crystal & system & functional & remark & shift of the vacuum level from the unmodified surface (against the potential deep in the slab) [eV] \\
\hline
Si₀.₅Ge₀.₅(100)-(2×1) with one H per dimer atom, after substituting Cl for 0.8 H per nm² & cell area 1.23 nm² & HSE06//r2SCAN+rVV10 & one random arrangement of the alloy; r2SCAN+rVV10 missed its lab check on level shifts & 0.20 \\
H/InP(110) with 8.2 H atoms nm⁻² adsorbed on the originally clean surface & cell area 1.47 nm² & HSE06//r2SCAN+rVV10 & r2SCAN+rVV10 missed its lab check on level shifts & -0.14 \\
hydroxylated rutile SnO2(110), with 4.7 terminal OH and 4.7 bridging OH per nm², after replacing 9.3 OH per nm² by F & cell area 1.29 nm² & r2SCAN+rVV10 & sensitive to the slab's thickness & 2.54 \\
HBr-adsorbed Ge(100) (θ = 0.8 HBr/nm², clean starting surface: p(2×2), buckled dimers) & cell area 1.28 nm² & r2SCAN+rVV10 & this method missed its lab check on level shifts & 0.24 \\
GaN(0001) with every outermost Ga singly capped (OH:H₂O = 3:1), following OH → Cl ligand exchange at 8.6 nm⁻² & cell area 1.05 nm² & rev-vdW-DF2//r2SCAN+rVV10 & a rebuilt layer, which a real surface needn't reach; the polar slab has an unscreened field; the starting surface has a lower form & 1.06 \\
HF/Y₂O₃(111) (bixbyite phase, coverage 6.2 nm⁻², clean starting surface) & cell area 1.94 nm² & RPBE//r2SCAN+rVV10 & a rebuilt layer, which a real surface needn't reach & -1.06 \\
(0001) face of beta-Si₃N₄ bearing, per square nanometer, 6.0 F and 6.0 NH, then modified by adsorption of 4.0 HF per square nanometer & cell area 1.50 nm² & r2SCAN+rVV10 & a rebuilt layer, which a real surface needn't reach & 0.19 \\
initially clean anatase TiO₂(101) after substitution of 7.8 O atoms per nm², each by 2 F & cell area 1.16 nm² & RPBE//r2SCAN+rVV10 & a rebuilt layer, which a real surface needn't reach & 1.77 \\